Simulation summary

baddeleyite (ZrO2), substitutional copper impurity at the zirconium site (CuZr), charge 0, spin 1/2, about C1 symmetry, nucleus: Zr with 7 O at 2.05 to 2.28 Å, 2.11 Å from the atom with the most spin by DFT-HSE06 (remark: hardly checked against measurements for such a metal; the isotropic part lacks core polarization) -> axial ⁹¹Zr hyperfine coupling b (A∥ = a + 2b) 0.59 MHz